farringtonite Mg₃O₈P₂ by r²SCAN → self-trapping energy of the hole polaron 1.01 eV, self-trapped hole level depth 2.74 eV, O-site self-trapped hole (STH) level above the valence band edge 2.74 eV
tetragonal S₂Si in I4̄2d by r²SCAN+rVV10 (remark: no self-trapped carrier was found) → self-trapping energy of the hole polaron 0.00 eV
BBe₂F₂O₃Rb in R32 by r²SCAN → self-trapping energy of the hole polaron 1.13 eV, self-trapped hole level depth 3.21 eV
erbium copper oxide ErCuO₂ in P6₃/mmc by r²SCAN → self-trapping energy of the hole polaron 0.13 eV, self-trapped hole level depth 0.64 eV
vaterite-type BO₃Y in C2/c by r²SCAN → self-trapping energy of the hole polaron 0.70 eV, self-trapped hole level depth 2.11 eV
CsIO₃ in R3m by r²SCAN → self-trapping energy of the hole polaron 0.38 eV, self-trapped hole level depth 1.80 eV
actinium beryllium oxide Ac₂BeO₄ in P2₁/c by r²SCAN → self-trapping energy of the hole polaron 0.59 eV, self-trapped hole level depth 1.94 eV
CuAlF4 in P21/c by r²SCAN → self-trapping energy of the hole polaron 1.14 eV, self-trapped hole level depth 2.52 eV
BaHfSi3O9 in P-6c2 by r²SCAN → self-trapping energy of the hole polaron 0.79 eV, self-trapped hole level depth 2.19 eV
Ge₂K₂O₅ in P2₁/c by r²SCAN → self-trapping energy of the hole polaron 1.00 eV, self-trapped hole level depth 2.20 eV
O₆TeY₂ in P321 by r²SCAN → self-trapping energy of the hole polaron 0.82 eV, self-trapped hole level depth 2.12 eV
Ag₂CdS₃SeSi in Cm by r²SCAN (remark: no self-trapped carrier was found) → self-trapping energy of the hole polaron 0.00 eV
K₂O₇Pb₂Si₂ in P3̄m1 by r²SCAN → self-trapping energy of the hole polaron 0.42 eV, self-trapped hole level depth 1.26 eV
F₂₄GeMg₂Zn₉ in C2/m by r²SCAN → self-trapping energy of the hole polaron 1.74 eV, self-trapped hole level depth 3.35 eV
F₃H₂NZn₂ in Pmn2₁ by r²SCAN → self-trapping energy of the hole polaron 1.04 eV, self-trapped hole level depth 2.32 eV
BO₄Pa in I4₁/amd by r²SCAN → self-trapping energy of the hole polaron 0.27 eV, self-trapped hole level depth 1.10 eV
FHOZn in Cmc2₁ by r²SCAN+rVV10 → self-trapping energy of the hole polaron 0.57 eV, self-trapped hole level depth 1.83 eV
Al₃Cs₆F₁₄H₄Rb₃ in Immm by r²SCAN → self-trapping energy of the hole polaron 0.99 eV, self-trapped hole level depth 2.92 eV
GaKO₅Rb₂ in P1̄ by r²SCAN → self-trapping energy of the hole polaron 1.25 eV, self-trapped hole level depth 2.72 eV
AlF4 in I41/amd by r²SCAN → self-trapping energy of the hole polaron 0.88 eV, self-trapped hole level depth 1.87 eV
calcium hafnium oxide Ca₂HfO₄ in Pbca by r²SCAN → self-trapping energy of the hole polaron 0.78 eV, self-trapped hole level depth 1.96 eV
Ca10(O2)(PO4)6 in P1 by r²SCAN → self-trapping energy of the hole polaron 1.67 eV, self-trapped hole level depth 3.29 eV
ZnBeS2 in I-42d by r²SCAN (remark: no self-trapped carrier was found) → self-trapping energy of the hole polaron 0.00 eV
HgBeF4 in Ama2 by r²SCAN → self-trapping energy of the hole polaron 1.16 eV, self-trapped hole level depth 2.83 eV